DFT results

With HSE06@PBE, we obtain for Rb4SeS4 (P-43m) (+3% shear strain between [110] and [001]) a calculated lowest direct bandgap of 1.869 eV. With PBEsol+D3, we obtain for ZnSnO2 (P4mm) an enthalpy of formation of -1.21 eV atom⁻¹. Calculations on Nb2TaN3 (P-6m2) (at 4 gigapascals) with LAK yield an average DOS within approximately ±0.2 eV of the Fermi level of 0.049 states/eV per atom. Calculations on In4TeSe2S (R3m) with PET-OMat-S+D3(BJ) (machine-learned potential) yield an atomic volume of 29.8 Å³ per atom. Calculations on InGa2Al2P5 (Imm2) (-1.2% (010) biaxial strain) with PET-OMat-S (machine-learned potential) yield an atomic volume of 21.5 Å³ per atom. With r²SCAN, we obtain for rhombohedral BiAlO3 (R3c) (-0.75% biaxial strain in the (0001) plane) a calculated lowest direct bandgap of 3.454 eV. Calculations on Cu2Mn2AsSb (P21/m) (-4.5% uniaxial strain along [100], other dimensions held) with GGA-PBE yield a net magnetic moment μ of 1.19 μ_B/atom. With r²SCAN, we obtain for magnesium metasilicate (Cm) a minimum first-shell coordination distance d_min of Si of 1.601 Å and a longest Si bond length in the first coordination shell of 1.839 Å.